[an independent-particle absorption spectrum with spin-orbit coupling (PBE, with HSE06's shift)] Pb₃MgNb₂O₉ (lead magnesium niobate) (#65), gap: HSE06, wavelength: 589, thickness: 500: theoretical optical absorption edge minus bandgap (with SOC) = 0.21 eV, polarization anisotropy of the absorption onset with spin-orbit coupling = 0.06 eV, α at 589 nm with spin–orbit interaction = 0.00 per μm, solar cell efficiency limit η_max at 500 nm absorber thickness including spin-orbit interaction = 2.6 %, n(589 nm) with SOC = 2.78, optical birefringence at λ = 589 nm with spin-orbit interaction = 0.081
[an independent-particle absorption spectrum with spin-orbit coupling (r²SCAN, with HSE06's shift)] Sr₂AgPI₂ (#194), gap: HSE06, wavelength: 589, thickness: 500: theoretical optical absorption edge minus bandgap (with SOC) = 0.00 eV, n(589 nm) with SOC = 2.44, optical birefringence at λ = 589 nm with spin-orbit interaction = 0.136
[an independent-particle absorption spectrum with spin-orbit coupling (PBE, with HSE06's shift)] Cs₂BiReO₆ (#160), gap: HSE06, wavelength: 589, thickness: 500: theoretical optical absorption edge minus bandgap (with SOC) = 0.12 eV, polarization anisotropy of the absorption onset with spin-orbit coupling = 0.24 eV, α at 589 nm with spin–orbit interaction = 0.00 per μm, solar cell efficiency limit η_max at 500 nm absorber thickness including spin-orbit interaction = 0.1 %, n(589 nm) with SOC = 1.98, optical birefringence at λ = 589 nm with spin-orbit interaction = 0.028
[an independent-particle absorption spectrum with spin-orbit coupling (r²SCAN, with HSE06's shift)] Sr3YSbTe3 (P4/mmm), gap: HSE06, wavelength: 589, thickness: 500: theoretical optical absorption edge minus bandgap (with SOC) = 0.00 eV, n(589 nm) with SOC = 3.12, optical birefringence at λ = 589 nm with spin-orbit interaction = 0.163
[an independent-particle absorption spectrum with spin-orbit coupling (r²SCAN, with HSE06's shift)] CaAc₂HfS₆ (#14), gap: HSE06, wavelength: 589, thickness: 500: theoretical optical absorption edge minus bandgap (with SOC) = 0.18 eV, n(589 nm) with SOC = 2.57, optical birefringence at λ = 589 nm with spin-orbit interaction = 0.055
[an independent-particle absorption spectrum with spin-orbit coupling (r²SCAN, with HSE06's shift)] Mg₂WTe₂Cl₄ (#156), gap: HSE06, wavelength: 589, thickness: 500: theoretical optical absorption edge minus bandgap (with SOC) = 0.02 eV, n(589 nm) with SOC = 2.99, optical birefringence at λ = 589 nm with spin-orbit interaction = 0.889
[an independent-particle absorption spectrum with spin-orbit coupling (PBE, with HSE06's shift)] NaAgAs₂S₄ (#1), gap: HSE06, wavelength: 589, thickness: 500: theoretical optical absorption edge minus bandgap (with SOC) = 0.10 eV, polarization anisotropy of the absorption onset with spin-orbit coupling = 0.30 eV, α at 589 nm with spin–orbit interaction = 4.22 per μm, solar cell efficiency limit η_max at 500 nm absorber thickness including spin-orbit interaction = 22.2 %, n(589 nm) with SOC = 3.47, optical birefringence at λ = 589 nm with spin-orbit interaction = 1.257
[an independent-particle absorption spectrum with spin-orbit coupling (PBE, with HSE06's shift)] In₃PS₂ (#156), gap: HSE06, wavelength: 589, thickness: 500: theoretical optical absorption edge minus bandgap (with SOC) = 0.01 eV, polarization anisotropy of the absorption onset with spin-orbit coupling = 0.34 eV, α at 589 nm with spin–orbit interaction = 4.83 per μm, solar cell efficiency limit η_max at 500 nm absorber thickness including spin-orbit interaction = 32.1 %, n(589 nm) with SOC = 3.02, optical birefringence at λ = 589 nm with spin-orbit interaction = 0.188